Computed values

- the reaction MoOF4* → MoOF3* + F* on Mo(110) precovered with 10.7 CO per nm², 1.12 nm² cell: RPBE//rev-vdW-DF2 (remark: it binds differently on the clean surface) change in transition-state energy from the clean surface, with both energies relative to the gas 3.08 eV
- bare (110)-oriented tungsten surface, ordered monolayer of the carboxylic acid C12H24O2 (R-COOH → RCOO* + ½ H2, R = undecyl), Γ = 4.72 molecules nm⁻², 1/cell: r2SCAN+rVV10 on rev-vdW-DF2 geometries (remark: this kind of calculation missed its lab check; such changes were mostly too negative; a carboxylate has bent over, and binds through its carbon too) work function difference (coated minus uncoated) -1.21 eV
- amorphous oxide of In and Ga in the atomic ratio 1:1, In atom (bonded to 4 O; to 5 O without the defect; 3.89 Å from the defect) at an O vacancy with one H 3.3 Å away (charge -1; as H on metal; the missing O was bonded to 1 In and 2 Ga; the metals nearest to the vacant site are In at 1.5 Å, Ga at 1.7 Å, Ga at 2.7 Å, Ga at 3.5 Å and In at 3.7 Å): r2SCAN (remark: not checked against measurements; a learned potential made the glass; metals trap two of the electrons, and in HSE06 such forms are almost never as stable as charge +1; without the cell's charged background, about 0.2 eV higher per unit of positive charge; with the core hole its sign may differ) initial-state contribution to the In 1s binding energy shift from the average over In atoms in the defect-free film 0.65 eV, initial-state In 1s core-level binding energy shift relative to the same atom in the defect-free structure 0.42 eV
- substitutional nitrogen (N_O) near the interface in an amorphous HfO₂-on-InGaZn₄O₇ stack, both layers amorphous, 2.7 angstroms inside the InGaZn₄O₇ (amorphous) from interface 1: r2SCAN (remark: one site in one model; one charge is only metastable; the glass itself may hold the carrier; includes a wider rearrangement of the stack; an unsure charge correction; its depth differs with its charge; the same calculation in HSE06 missed its lab check) (+4/+3) charge transition level above the a-InGaZn₄O₇ VBM 1.45 eV, (+3/+2) charge transition level above the a-InGaZn₄O₇ VBM 1.64 eV
- GaAs(110) slab, initially bare, with F surface coverage of 11.8 atoms per square nanometre, removal of one surface atom as GaF3(g), cell area 1.35 nm²: r2SCAN+rVV10 (remark: not checked against measurements; a rebuilt layer, which a real surface needn't reach; an upper bound) E_removal (easiest site found, any ligands from the surface) 2.89 eV
- an N vacancy with added F near the interface of Si3N4 on the polar faces of GaN, 1.4 Å into the amorphous Si3N4 from interface 2, the N face, (000-1), of GaN against Si3N4: r2SCAN (remark: one site in one model; the same calculation in HSE06 missed its lab check) ε(+2/0) − E_VBM, GaN 1.26 eV
- wurtzite GaN with Mg on 16.7% of the cation sites and Ti on 16.7% of the cation sites, (0001) film at -2% biaxial strain, one quasi-random Ga32Mg8Ti8N48 cell, lowest unconstrained path found for polarization reversal in 48 formula units: r2SCAN (remark: not checked against measurements) switching barrier Eb 97.6 meV per formula unit
- zirconium disulfide (ZrS₂) (space group P-3m1), cleavage along the (0001) plane, 1T polytype, cleaved between atomic planes 2.97 Å apart, S-terminated on both sides: optB88-vdW on rescaled r2SCAN+rVV10 geometries (remark: not checked against measurements) relaxed work of separation W_sep in the 1×1 surface cell (both surfaces combined) 0.369 J m⁻², unrelaxed work of separation (both surfaces combined) 0.369 J m⁻², ideal cleavage strength (rigid separation, estimated at the r2SCAN+rVV10 peak-stress opening) 1.65 GPa
- elementary step SiH₂CH₃* → SiHCH₃* + H* on the Si-terminated ZrSi₂(021) surface, axes c < a < b: r2SCAN+rVV10//rev-vdW-DF2 (remark: not checked against measurements) energy of reaction with all species adsorbed separately -0.39 eV
- interstitial O near the interface of SiO2 on Si(110), 1.2 Å into the Si from interface 2, bonded to 2 Si at charge 0, bonded to 2 Si at charge -2: HISS (remark: one site in one model; a metastable level in HSE06; its rebonding leaves an atom further out short of a bond; a charge may be bound only by the small cell; the same calculation in HSE06 missed its lab check) ε(-1/-2) − E_VBM, Si 1.31 eV
- amorphous oxide of In and Zn in the atomic ratio 2:1, O atom (bonded to 1 In and 2 Zn; 3.59 Å from the defect) at an O vacancy (charge +2; the missing O was bonded to 3 In and 1 Zn; nearest metals Zn at 2.1 Å, In at 2.4 Å, In at 2.5 Å, In at 3.0 Å and Zn at 3.7 Å): r2SCAN (remark: not checked against measurements; a learned potential made the glass; includes a lasting rearrangement of the glass; without the cell's charged background, about 0.2 eV higher per unit of positive charge; with the core hole its sign may differ) initial-state contribution to the O 1s binding energy shift from the average over O atoms in the defect-free film -0.04 eV, initial-state O 1s core-level binding energy shift relative to the same atom in the defect-free structure -0.09 eV
- gaseous Cu(acac)(NH3), name: (acetylacetonato)(ammine)copper: binary-encounter-Bethe (BEB) theory on G0W0 levels//ωB97X-D3(BJ) (remark: not checked against measurements) total EI cross section (50 eV) 22.4 Å², total EI cross section (70 eV) 24.2 Å², total EI cross section (100 eV) 24.4 Å², total EI cross section (200 eV) 20.6 Å², total EI cross section (500 eV) 13.1 Å², total EI cross section (1000 eV) 8.21 Å²
- monoclinic hafnium oxide, oxygen-site nitrogen next to a vacancy on the oxygen sublattice, on O bonded to 4 Hf at 2.20 Å on average and O bonded to 3 Hf at 2.08 Å on average, magnetization 1 μB per cell at charge +2 and 0 μB per cell at charge +1, not the lowest-energy form at charge +2: HSE06 (remark: one charge is never the lowest (negative U); such values missed their lab check) ΔE_rel at q = +2, initial geometry q = +1 1.09 eV, Huang–Rhys S of the final charge state +2 after a vertical transition at the geometry of charge state +1 38, 1D effective phonon energy ħΩ, charge +2, +2/+1 CCD 23 meV, ΔE_rel at q = +1, initial geometry q = +2 1.30 eV, Huang–Rhys S of the final charge state +1 after a vertical transition at the geometry of charge state +2 42, 1D effective phonon energy ħΩ, charge +1, +2/+1 CCD 26 meV
- aluminum arsenide (AlAs) (space group F-43m), Zn_i at the As-terminated core of the 90° Shockley partial, Burgers vector 1/6⟨112⟩, line along ⟨110⟩, glide plane (111), core structure: glide set, with the double-period reconstruction, one defect per 16.1 Å of line: r2SCAN (remark: this method missed its lab check in Si; the core shifts or is rebuilt, so it depends on the defects' spacing; includes the potential of a charged line, which depends on the cell) defect–dislocation binding energy at EF = EV + 0.78 eV, positive for attraction 1.85 eV, defect–dislocation binding energy at EF = EV + 1.18 eV, positive for attraction 3.21 eV
- antiparallel bilayer of CdI2-type ZnCl2 on GaS sliding from AbbA BaC to AbbA CbA stacking, anion positions in capital letters, lowest plane first, strained to remove the lattice mismatch: rev-vdW-DF2 (remark: not checked against measurements; this method probably binds layers somewhat too strongly) interlayer binding energy (in AbbA CbA stacking) 14.17 meV/Å², interlayer sliding barrier from the AbbA CbA stacking 11.28 meV per unit cell, sliding barrier per area (out of AbbA CbA stacking) 1.015 meV/Å², sliding energy barrier from AbbA BaC stacking 10.62 meV per unit cell
- GaSb (F-43m) with Te on 1.56% of the Sb sites (2.7×10²⁰ cm⁻³), periodic array of neutral dopants, at the undoped r2SCAN+rVV10 lattice, no spin-orbit coupling: LAK on r2SCAN geometries (remark: not checked against measurements; the sampled k-points may miss some valleys) Fermi energy EF above the conduction-band minimum (CBM) 0.384 eV